Calculated properties

r2SCAN+U predicts that SrLaCuGaO5 in No. 9 has a magnetic moment of 0.00 μB/atom.
r²SCAN gives Ba4LaIr3O12 in C2/m a magnetic moment of 0.00 μB/atom.
r²SCAN gives Nb3FeB7 in No. 63 a magnetic moment of 0.00 μB/atom.
r²SCAN predicts that Sc3CuZn in No. 63 has a magnetic moment of 0.00 μB/atom.
r²SCAN predicts that Ba6Zn2P in No. 14 has a magnetic moment of 0.08 μB/atom.
r2SCAN+U+rVV10 predicts that Ag3MoBr2Cl6 in No. 12 has a magnetic moment of 0.09 μB/atom.
r²SCAN predicts that La6GaSn in No. 123 has a magnetic moment of 0.14 μB/atom.
r²SCAN gives MnV3S6 in No. 182 a magnetic moment of 0.00 μB/atom.
r2SCAN+U predicts that CaCrO(PO4) in No. 15 has a magnetic moment of 0.00 μB/atom.
r²SCAN gives CoRh3Sb4 in Pm a magnetic moment of 0.00 μB/atom.
r²SCAN gives Mn2Co in I4/mmm a magnetic moment of 0.00 μB/atom.
r2SCAN+rVV10 predicts that CuOs2F12 in No. 2 has a magnetic moment of 0.00 μB/atom.
r²SCAN predicts that NiPt7Cu4 in P-3m1 has a magnetic moment of 0.14 μB/atom.
r2SCAN+U predicts that Mg9Fe3Al8Si12O48 in P1 has a magnetic moment of 0.05 μB/atom.
r2SCAN+rVV10 predicts that Tl3CeBi2S6 in No. 12 has a magnetic moment of 0.08 μB/atom.
r²SCAN gives CoCr2Te4 in No. 12 a magnetic moment of 1.06 μB/atom.
r²SCAN predicts that Sc6MnP2 in P-62m has a magnetic moment of 0.17 μB/atom.
r2SCAN+rVV10 predicts that CrV2Te2Se4 in No. 7 has a magnetic moment of 0.00 μB/atom.
r2SCAN+rVV10 gives LiInPaCl6 in P-31c a magnetic moment of 0.11 μB/atom.
r²SCAN predicts that Ta2CrFe in No. 123 has a magnetic moment of 0.00 μB/atom.
r2SCAN+U gives CoGa2TeO8 in No. 65 a magnetic moment of 0.00 μB/atom.
r2SCAN+U gives Mn2(SO4)3 in No. 148 a magnetic moment of 0.00 μB/atom.
r2SCAN+rVV10 predicts that C16H18CuO10 in No. 2 has a magnetic moment of 0.02 μB/atom.
r²SCAN predicts that Fe4IrGa in No. 123 has a magnetic moment of 1.94 μB/atom.
r²SCAN gives Cu2MnHfS4 in No. 121 a magnetic moment of 0.00 μB/atom.
r2SCAN+rVV10 predicts that TlAg2ReBr8 in P2/m has a magnetic moment of 0.00 μB/atom.
r²SCAN gives Cu6NiGeS8 in No. 216 a magnetic moment of 0.05 μB/atom.
r²SCAN predicts that NiCu3 in No. 166 has a magnetic moment of 0.00 μB/atom.
r²SCAN gives EuScSi2O7 in No. 5 a magnetic moment of 0.55 μB/atom.
r²SCAN gives GdHS in No. 187 a magnetic moment of 0.00 μB/atom.
r²SCAN predicts that V2Fe21B6 in Fm-3m has a magnetic moment of 1.58 μB/atom.
r²SCAN predicts that CrCo2InC in No. 123 has a magnetic moment of 0.82 μB/atom.